First-principles data

Q: What does PBEsol give for Pd$_2$CaAs$_2$ [I4/mmm] (-1.5% biaxial strain in the (001) plane)?
A: The lowest zone-center optical phonon frequency (negative if imaginary) is 61.40 1/cm.

Q: What does PET-OMat-S (machine-learned potential) give for ordered Cd$_{0.5}$Mg$_{0.5}$Se [P3m1]?
A: The lowest zone-center optical phonon frequency (negative if imaginary) is 46.78 1/cm.

Q: What does SevenNet-l3i5 (machine-learned potential) give for Cr$_6$PGe$_5$ [R32] (remark: doubtful: it relaxed to a cell whose proportions differ from the given one's by over 8%)?
A: The lowest zone-center optical phonon frequency (negative if imaginary) is 63.51 1/cm.

Task: estimate the PBE result for zinc germanium dinitride [R3m] (+1.6% biaxial strain in the (0001) plane).
Answer: lowest zone-center optical phonon frequency (negative if imaginary) 120.3 1/cm

Task: estimate the PBEsol result for Al$_2$Ga$_3$InP$_6$ [P$\bar{4}$m2] (-3% biaxial strain in the (110) plane).
Answer: lowest zone-center optical phonon frequency (negative if imaginary) 56.84 1/cm

Task: estimate the LDA result for rock-salt HfC [Fm-3m] (+1.12% shear strain between [001] and [110]).
Answer: lowest zone-center optical phonon frequency (negative if imaginary) 455.2 1/cm

Task: estimate the PBEsol result for CuK$_2$SbCl$_6$ [Fm$\bar{3}$m].
Answer: lowest zone-center optical phonon frequency (negative if imaginary) -54.51 1/cm

Q: What does r²SCAN give for tungsten(VI) sulfide [P4/nmm] (remark: doubtful: it relaxed to a cell whose proportions differ from the given one's by over 8%)?
A: The lowest zone-center optical phonon frequency (negative if imaginary) is -114.7 1/cm.